First-principles data

Q: What does r²SCAN+D3(BJ) give for H8TiAs2F6 (P-3m1) (remark: doubtful)?
A: The directionally averaged hole effective mass (harmonic mean) is 1.782 m_e.

Q: What does PBEsol give for KLiSn4Cl10 (I422) (under an applied pressure of 1.5 GPa)?
A: The directionally averaged hole effective mass (harmonic mean) is 1.028 m_e.